Calculated properties

RbKSrCr2O8 (space group R3m) | r2SCAN (remark: doubtful: the cell and its end members may not have kept one structure) | alloy formation enthalpy from the R-3m parent compounds K2SrCr2O8 and Rb2SrCr2O8 3.098 meV atom⁻¹